First-principles data

Within DFT-PBEsol, Er substituting for Sr in SrSiO3 (Pm-3m) (1 in 8) is found to have a lattice constant a of 3.656 Å, a mean distance between the dopant and its 12 nearest neighbours of 2.551 Å and a volume change per atom of 0.334 %.
Within DFT (r2SCAN), Al substituting for In (5-fold site) in In3GeO6 (Cmc21) (1 in 12) is found to have a lattice constant a of 8.704 Å, a lattice parameter b of 10.52 Å, a cell length c of 5.546 Å, a mean distance between the dopant and its 5 nearest neighbours of 1.928 Å and a volume change per atom of -1.977 %.
Within DFT (r2SCAN), the point defect Al_B in chalcopyrite CuBS₂ (site fraction 1/10) is found to have a lattice constant a of 5.014 Å, a cell length c of 9.209 Å, a mean distance between the dopant and its 4 nearest neighbours of 2.218 Å and a volume change per atom of 2.912 %.
A substitutional vanadium impurity at the P site in chalcopyrite-type CuPN₂ (site fraction 1/10) was studied in hybrid DFT (HSE06), where its lattice constant a equals 4.485 Å, its cell length c equals 7.762 Å, its mean distance between the dopant and its 4 nearest neighbours equals 1.803 Å and its volume change per atom equals 1.589 %.
Zr2Si (I4/mmm) was studied in DFT (r2SCAN), where its lattice constant a equals 3.911 Å, its cell length c equals 15.29 Å, its volumetric mass density equals 5.978 g/cc, its mean nearest-neighbour distance equals 2.771 Å and its smallest interatomic separation equals 2.766 Å. Experiment gives Zr2Si (tetragonal, I4/mcm) a density of 5.99 g/cm³ (theoretical density).
Within DFT (r2SCAN), the point defect Pb_As (4-fold site) in Rh₄TiCa₂As₃ (P4̄m2) (site fraction 1/9) is found to have a lattice constant a of 4.068 Å, a cell length c of 10.90 Å, a mean distance between the dopant and its 4 nearest neighbours of 2.702 Å and a volume change per atom of 2.071 %.
W₃NbCN₃ (P6̄m2) was studied in DFT (r2SCAN), where its lattice constant a equals 5.801 Å and its cell length c equals 2.848 Å.
Within DFT-PBEsol, Al substituting for Fe (site 2 of 3) in FeGa (R-3m) (1 in 13) is found to have a lattice constant a of 12.28 Å, a cell length c of 7.608 Å, a mean distance between the dopant and its 12 nearest neighbours of 2.587 Å and a volume change per atom of 1.149 %.
CoNi7Si2Ge2 (Pm) was studied in DFT (r2SCAN), where its lattice constant a equals 5.061 Å, its lattice parameter b equals 3.700 Å and its cell length c equals 7.100 Å.
Within DFT (r2SCAN), C substituting for N in CaRuBN (P4/nmm) (1 in 8) is found to have a lattice constant a of 3.592 Å, a cell length c of 8.075 Å, a ⟨dNN⟩ at the dopant site of 1.431 Å and a volume change per atom of 0.799 %.
Within DFT (r2SCAN), Mg substituting for Sr in Sr2PdAg (P4/mmm) (1 in 16) is found to have a lattice constant a of 3.753 Å, a cell length c of 7.651 Å, a mean distance between the dopant and its 14 nearest neighbours of 3.286 Å and a volume change per atom of -1.626 %.
Within DFT (r2SCAN), Sc9Al3N2 (P-3m1) is found to have a lattice constant a of 6.249 Å and a cell length c of 7.671 Å.
The point defect S_O (5-fold site) in palmierite-type Nb₂Ba₃O₈ (S doping level: 3.12%) was studied in hybrid DFT (HSE06), where its lattice constant a equals 6.207 Å, its cell length c equals 21.15 Å, its ⟨dNN⟩ at the dopant site equals 2.301 Å and its volume change per atom equals 2.283 %.
Within DFT-PBEsol, NbS (P-6m2) is found to have a lattice constant a of 3.265 Å and a cell length c of 3.286 Å. In the lab, it shows a = 3.32, c = 3.23 Å (WC type, S-poor, in equilibrium with Nb, X-ray powder diffraction).
The point defect O_N in ordered Ti₂Sn₀.₅Si₀.₅N (P6̄m2) (site fraction 1/8) was studied in DFT (r2SCAN), where its lattice constant a equals 3.050 Å, its cell length c equals 13.19 Å, its mean distance between the dopant and its 6 nearest neighbours equals 2.144 Å and its volume change per atom equals 0.043 %.
A sheet of Sn4SSe7 was studied in DFT (r2SCAN), where its lattice constant a equals 3.819 Å, its lattice parameter b equals 13.21 Å and its thickness t measured between outermost atomic centres equals 3.231 Å.